Computed values

r2SCAN meta-GGA gives Ta80Ni20 amorphous alloy (remark: a learned potential made the glass) a material density of 15.34 g/cm3, a mean coordination number (MCN) of 12.5, a bond length averaged over all bonds of 2.897 angstrom and an energy of formation of 0.0474 eV/atom. r2SCAN meta-GGA gives amorphous Co56Al19Ga14Zr11 (remark: a learned potential made the glass) a material density of 7.276 g/cm3, a mean coordination number (MCN) of 12.3, a bond length averaged over all bonds of 2.651 angstrom and an energy of formation of -0.164 eV/atom. r2SCAN+rVV10 predicts that a-Ta2O5–Ga2O3–TiO2–SiO2 (27.9 mol% Ta2O5, 19.1 mol% Ga2O3, 32.4 mol% TiO2, 20.6 mol% SiO2) (remark: a learned potential made the glass) has a material density of 5.514 g/cm3, a modulus of elasticity of 90.2 GPa, an average cation coordination number of 5.01, a bond length averaged over all bonds of 1.894 angstrom and an energy of formation of -2.83 eV/atom. r2SCAN+rVV10 gives a-Bi2O3–HfO2–SiO2–TeO2 (14.3 mol% Bi2O3, 6.9 mol% HfO2, 5.7 mol% SiO2, 73.1 mol% TeO2) (remark: a learned potential made the glass) a material density of 6.334 g/cm3, a modulus of elasticity of 45.2 GPa, an average cation coordination number of 4.56, a bond length averaged over all bonds of 2.078 angstrom and an energy of formation of -1.42 eV/atom. r2SCAN+rVV10 predicts that a-As39Sb28Se33 (at.%) (remark: a learned potential made the glass) has a material density of 5.135 g/cm3, a modulus of elasticity of 23.0 GPa, a mean coordination number (MCN) of 2.70, a bond length averaged over all bonds of 2.593 angstrom and an energy of formation of -0.0160 eV/atom. r2SCAN+rVV10 predicts that a-SnO2–Al2O3–In2O3 (61.1 mol% SnO2, 22.2 mol% Al2O3, 16.7 mol% In2O3) (remark: a learned potential made the glass) has a material density of 5.723 g/cm3, a modulus of elasticity of 129 GPa, an average cation coordination number of 5.49, a bond length averaged over all bonds of 2.023 angstrom and an energy of formation of -2.18 eV/atom. r2SCAN+rVV10 gives a-ZrO2–Lu2O3 (88.3 mol% ZrO2, 11.7 mol% Lu2O3) (remark: a learned potential made the glass) a material density of 6.265 g/cm3, a modulus of elasticity of 141 GPa, an average cation coordination number of 6.44, a bond length averaged over all bonds of 2.151 angstrom and an energy of formation of -3.69 eV/atom. r2SCAN+rVV10 predicts that a-Ge5Sb38Se57 (at.%) (remark: a learned potential made the glass) has a material density of 5.120 g/cm3, a modulus of elasticity of 19.5 GPa, a mean coordination number (MCN) of 2.56, a bond length averaged over all bonds of 2.622 angstrom and an energy of formation of -0.170 eV/atom. r2SCAN+rVV10 predicts that a-Nb2O5–Al2O3–TeO2 (19.9 mol% Nb2O5, 4.3 mol% Al2O3, 75.8 mol% TeO2) (remark: a learned potential made the glass) has a material density of 5.131 g/cm3, a modulus of elasticity of 57.8 GPa, an average cation coordination number of 4.52, a bond length averaged over all bonds of 1.951 angstrom and an energy of formation of -1.84 eV/atom. r2SCAN meta-GGA gives Fe68Zr20P12 amorphous alloy (at.%) (remark: a learned potential made the glass) a material density of 7.089 g/cm3, a mean coordination number (MCN) of 12.2, a bond length averaged over all bonds of 2.702 angstrom and an energy of formation of -0.168 eV/atom. r2SCAN+rVV10 predicts that amorphous As28Ge21Te29Se22 (remark: a learned potential made the glass) has a material density of 4.918 g/cm3, a modulus of elasticity of 20.4 GPa, a mean coordination number (MCN) of 2.70, a bond length averaged over all bonds of 2.525 angstrom and an energy of formation of 0.00140 eV/atom. r2SCAN+rVV10 gives a-In2O3-ZnO (molar ratio 43.9:56.1) (remark: a learned potential made the glass) a material density of 6.486 g/cm3, a modulus of elasticity of 103 GPa, an average cation coordination number of 5.00, a bond length averaged over all bonds of 2.104 angstrom and an energy of formation of -1.69 eV/atom. r2SCAN+rVV10 predicts that a-Al2O3–Nb2O5–TiO2 (28.1 mol% Al2O3, 28.1 mol% Nb2O5, 43.8 mol% TiO2) (remark: a learned potential made the glass) has a material density of 3.964 g/cm3, a modulus of elasticity of 106 GPa, an average cation coordination number of 5.21, a bond length averaged over all bonds of 1.903 angstrom and an energy of formation of -3.07 eV/atom. r2SCAN+rVV10 predicts that a-In2O3–ZnO–SiO2 (44.9 mol% In2O3, 36.2 mol% ZnO, 18.8 mol% SiO2) (remark: a learned potential made the glass) has a material density of 5.977 g/cm3, a modulus of elasticity of 101 GPa, an average cation coordination number of 5.06, a bond length averaged over all bonds of 2.067 angstrom and an energy of formation of -1.91 eV/atom. r2SCAN+rVV10 gives a-Si0.71La0.21B0.08O0.46N0.93 (remark: a learned potential made the glass) a material density of 3.761 g/cm3, a modulus of elasticity of 141 GPa, an average cation coordination number of 4.52, a bond length averaged over all bonds of 1.980 angstrom and an energy of formation of -1.81 eV/atom. r2SCAN+rVV10 gives amorphous Al46Hf27Y27 oxynitride with 46% N (remark: a learned potential made the glass) a material density of 5.823 g/cm3, a modulus of elasticity of 144 GPa, an average cation coordination number of 5.09, a bond length averaged over all bonds of 2.095 angstrom and an energy of formation of -2.58 eV/atom. r2SCAN meta-GGA gives Co77Nb14Ta9 amorphous alloy (at.%) (remark: a learned potential made the glass) a material density of 9.976 g/cm3, a mean coordination number (MCN) of 12.5, a bond length averaged over all bonds of 2.611 angstrom and an energy of formation of 0.0646 eV/atom. a learned potential gives a-La2O3–SiO2–Ta2O5–Al2O3 (32.4 mol% La2O3, 52.9 mol% SiO2, 9.6 mol% Ta2O5, 5.1 mol% Al2O3) a mass density ρ_m of 5.067 g/cm3, a number density of atoms of 68.26 atoms/nm³ and an average cation coordination number of 5.706. a learned potential gives amorphous Al48Sc29Si23 oxide a mass density ρ_m of 3.000 g/cm3, a number density of atoms of 81.05 atoms/nm³ and an average cation coordination number of 4.721. r2SCAN+rVV10 gives a-In2O3-SnO2-Ga2O3 (molar ratio 51.6:38.7:9.7) (remark: a learned potential made the glass) a material density of 6.658 g/cm3, a modulus of elasticity of 114 GPa, an average cation coordination number of 5.54, a bond length averaged over all bonds of 2.107 angstrom and an energy of formation of -1.80 eV/atom. r2SCAN meta-GGA predicts that Fe54Ni34P12 amorphous alloy (at.%) (remark: a learned potential made the glass) has a material density of 7.719 g/cm3, a mean coordination number (MCN) of 12.3, a bond length averaged over all bonds of 2.530 angstrom and an energy of formation of -0.0738 eV/atom. r2SCAN+rVV10 gives a-Ga17Ge28Se55 (at.%) (remark: a learned potential made the glass) a material density of 4.754 g/cm3, a modulus of elasticity of 31.9 GPa, a mean coordination number (MCN) of 3.05, a bond length averaged over all bonds of 2.476 angstrom and an energy of formation of -0.329 eV/atom. a learned potential predicts that amorphous Mg54Si37Ta9 oxide has a mass density ρ_m of 3.391 g/cm3, a number density of atoms of 80.16 atoms/nm³ and an average cation coordination number of 4.637. r2SCAN+rVV10 predicts that amorphous Ge26Se57S17 (remark: a learned potential made the glass) has a material density of 3.849 g/cm3, a modulus of elasticity of 14.0 GPa, a mean coordination number (MCN) of 2.52, a bond length averaged over all bonds of 2.338 angstrom and an energy of formation of -0.165 eV/atom. r2SCAN meta-GGA predicts that Fe70B24P6 amorphous alloy (at.%) (remark: a learned potential made the glass) has a material density of 7.063 g/cm3 and an energy of formation of -0.0484 eV/atom. r2SCAN+rVV10 gives a-Ta2O5–BaO (37 mol% Ta2O5, 63 mol% BaO) (remark: a learned potential made the glass) a material density of 6.744 g/cm3, a modulus of elasticity of 56.3 GPa, an average cation coordination number of 6.52, a bond length averaged over all bonds of 2.409 angstrom and an energy of formation of -3.22 eV/atom. r2SCAN+rVV10 gives a-In2O3–Al2O3–ZnO (47.4 mol% In2O3, 25 mol% Al2O3, 27.6 mol% ZnO) (remark: a learned potential made the glass) a material density of 5.631 g/cm3, a modulus of elasticity of 102 GPa, an average cation coordination number of 4.96, a bond length averaged over all bonds of 2.039 angstrom and an energy of formation of -2.16 eV/atom. a learned potential gives a-Ge22Sb6Te72 (at.%) a mass density ρ_m of 5.455 g/cm3, a number density of atoms of 28.53 atoms/nm³ and an average CN of 2.715. a learned potential gives a-Ge18As27Sb10Se8.6S36.5 (at.%) a mass density ρ_m of 3.834 g/cm3, a number density of atoms of 36.12 atoms/nm³ and an average CN of 2.75. r2SCAN meta-GGA predicts that Fe67Co17W5P11 amorphous alloy (at.%) (remark: a learned potential made the glass) has a material density of 8.357 g/cm3, a mean coordination number (MCN) of 12.5, a bond length averaged over all bonds of 2.572 angstrom and an energy of formation of 0.0135 eV/atom. r2SCAN+rVV10 predicts that a-TiO2–Al2O3–Ta2O5 (58.2 mol% TiO2, 21.3 mol% Al2O3, 20.6 mol% Ta2O5) (remark: a learned potential made the glass) has a material density of 5.236 g/cm3, a modulus of elasticity of 121 GPa, an average cation coordination number of 5.35, a bond length averaged over all bonds of 1.917 angstrom and an energy of formation of -3.18 eV/atom. a learned potential predicts that a-MgO–Al2O3–SiO2 (64.5 mol% MgO, 29 mol% Al2O3, 6.5 mol% SiO2) has a mass density ρ_m of 2.891 g/cm3, a number density of atoms of 85.92 atoms/nm³ and an average cation coordination number of 4.54.